the asymmetric 40.5° grain boundary (5 -14 3)/(-5 -13 6) (Σ23) in bcc Mo was studied in r2SCAN meta-GGA, where its radius of the largest empty sphere, measured to the nearest nucleus equals 2.12 Å.